* trigonal AuCuSnBi (P3m1): r²SCAN (remark: doubtful) mean Fermi velocity ⟨vF⟩ 8.260 10⁵ m/s
* tetragonal CuPt (P4/mmm): PBEsol mean Fermi velocity ⟨vF⟩ 4.004 10⁵ m/s